Simulation summary

According to r2SCAN ΔSCF on r2SCAN+rVV10 geometries, a surface Ru atom (bonded to 6 Al and 4 Ru, and to N of the adsorbate; 0.1 Å above the adsorbate-free surface's top heavy atom) beside intact adsorbed pyridine on bare RuAl(110) (coverage 1.00 per nm²) (remark: its lab check passed, but had no case like this; its calibration, in a metal, may not carry over) has a Ru 3d5/2 core-level binding energy relative to EF (calibrated against one experimental peak) of 278.89 eV.